DFT results

Formula & Space group & Case & Method & Remark & Result & observed \\
\hline
PtPdSi$_{2}$ & Pmn2$_{1}$, orthorhombic & - & PBEsol & - & electronic density of states near the Fermi level (within about 0.2 eV) 0.227 states/eV per atom & - \\
Fe4CoMn2Ni & R3m & on the lattice of Fe4CoPt2Ni & LDA & - & magnetic moment 1.78 μ_B/atom & - \\
La$_{2}$ZnTi$_{3}$O$_{10}$ & I$\bar{4}$m2, tetragonal & +0.5% isotropic strain within the (001) plane & PBE & - & average volume per atom 12.7 A^3/atom & - \\
W$_{2}$MoS$_{3}$Se$_{3}$ & Cm, monoclinic & -1.5% isotropic strain within the (001) plane & PBE+D3(BJ) & - & average volume per atom 18.2 A^3/atom & - \\
Zr$_{2}$VN$_{3}$ & Immm, orthorhombic & - & SevenNet-l3i5 (machine-learned potential) & without LO-TO splitting & highest Γ-point phonon frequency 523 cm-1 & - \\
Hf$_{2}$Zr$_{2}$C$_{3}$N & R$\bar{3}$m, rhombohedral & -1% isotropic strain within the (0001) plane & vdW-DF-C09 & - & electronic density of states near the Fermi level (within about 0.2 eV) 0.154 states/eV per atom & - \\
Hg$_{3}$ZnTe$_{4}$ & P$\bar{4}$m2, tetragonal & +2.4% isotropic strain within the (001) plane & Stillinger-Weber (force field) & without LO-TO splitting & highest Γ-point phonon frequency 252 cm-1 & - \\
Sn$_{3}$Pb$_{6}$Si & R3m, rhombohedral & - & LDA & - & electronic density of states near the Fermi level (within about 0.2 eV) 0.175 states/eV per atom & - \\
WSSe & - & atomically thin sheet, both in-plane lattice constants changed by +0.75% & HSE06 & doubtful & electron affinity χ 3.96 eV & - \\
Sc$_{2}$CO & R$\bar{3}$m, rhombohedral & +1.6% (0001) biaxial strain, out-of-plane dimension fixed & LAK & - & computed E$_{g}$ 0.23 eV & - \\
ordered K0.5Li0.5HO & C2, no. 5 & - & PBEsol+D3(BJ) & doubtful: it relaxed to a cell whose proportions differ from the given one's by over 8% & m$_{e}$* 0.55 mₑ & - \\
CsCl-type VRu & - & - & PBE & - & electronic density of states near the Fermi level (within about 0.2 eV) 1.641 states/eV per atom; average v$_{F}$ 2.952 10⁵ m/s; directionally averaged bare plasma frequency 5.821 eV; mean ρ$_{0}$ × λ over crystal directions 5.149 10⁻¹⁶ Ω m² & - \\
PdCoSi$_{4}$ & R$\bar{3}$m, rhombohedral & pressurized to 10 GPa & PET-OMAD-S (machine-learned potential) & - & average volume per atom 13.2 A^3/atom & - \\
AsCl3 & - & sheet & PBEsol & - & lowest zone-centre optic mode frequency (negative when imaginary) -115.7 cm-1 & - \\
anatase-type SnO$_{2}$ & - & - & HSE06@PBE & - & computed E$_{g}$ 2.91 eV & SnO2 (phase not stated): band gap 3.5 eV (before swift heavy ion irradiation) \\
InCoVF$_{6}$ & P4$_{2}$nm, tetragonal & - & r2SCAN & - & magnetic moment 0.00 μ_B/atom & - \\
Ga$_{2}$AlP$_{3}$ & I$\bar{4}$m2, tetragonal & - & PBEsol & - & cell parameter a 3.854 Å; length of lattice vector c 16.33 Å; ρ$_{calc}$ 3.550 g/cm³; average distance from each atom to its closest neighbor 2.358 Å; shortest P–neighbor distance in the first coordination shell 2.356 Å; longest P–neighbour distance in the first coordination sphere 2.362 Å & - \\
Sr3Hf2SnO9 & P-3m1 & +1.6% biaxial strain in the (0001) plane & WC & - & computed E$_{g}$ 3.95 eV & - \\
HfBiCl & - & atomically thin sheet & PET-OMat-S (machine-learned potential) & - & lowest zone-centre optic mode frequency (negative when imaginary) 36.93 cm-1 & - \\
ScGe$_{2}$SbSe$_{5}$ & - & atomically thin sheet, both in-plane lattice constants changed by +3% & PBE & doubtful & electron affinity χ 4.60 eV & - \\
Cd3Y2In3 & P-6m2 & - & PBEsol & - & heat of formation -0.11 eV atom⁻¹ & - \\
SnSiO$_{4}$ & F$\bar{4}$3m, cubic & - & PBE & - & incompressibility 96 GPa & - \\
Zn$_{6}$PAs$_{3}$ & R$\bar{3}$m, rhombohedral & - & PBE & - & average volume per atom 20.7 A^3/atom & - \\
IrCu$_{3}$Al$_{8}$ & C222, orthorhombic & -3% isotropic strain within the (010) plane & PBE & - & average volume per atom 14.7 A^3/atom & - \\
IrCo$_{3}$GeSi$_{3}$ & R3, rhombohedral & pressurized to 10 GPa & PBE & - & average volume per atom 11.5 A^3/atom & - \\
ScIn$_{3}$N$_{4}$ & Cm, monoclinic & +0.8% isotropic strain within the (001) plane & PET-OMat-S+D3(BJ) (machine-learned potential) & - & total energy per atom referenced to zero strain 1.258 meV per atom; avg. in-plane stress (+ = tension) 1.613 GPa & - \\
SnGeSe$_{4}$ & - & atomically thin sheet, both in-plane lattice constants changed by -1.2% & PBEsol & - & lowest zone-centre optic mode frequency (negative when imaginary) 66.16 cm-1 & - \\
CuZn$_{4}$O$_{5}$ & R3m, rhombohedral & - & PBEsol & - & average volume per atom 11.7 A^3/atom & - \\
CaRuO$_{2}$Se & P4/mmm, tetragonal & - & PET-OMat-S (machine-learned potential) & - & average volume per atom 16.3 A^3/atom & - \\
RuAsP & Pmn2$_{1}$, orthorhombic & -1.5% [001] uniaxial strain & PBE & - & longest Ru–neighbour distance in the first coordination sphere 2.516 Å & - \\
theta-Al$_{2}$O$_{3}$ & - & +1.5% (001) biaxial strain, out-of-plane dimension fixed & PBE & - & average distance from each atom to its closest neighbor 1.814 Å; shortest Al–neighbor distance in the first coordination shell 1.778 Å; longest Al–neighbour distance in the first coordination sphere 2.047 Å & - \\
TiHf2VO8 & P2 & - & PBEsol & - & average volume per atom 12.4 A^3/atom & - \\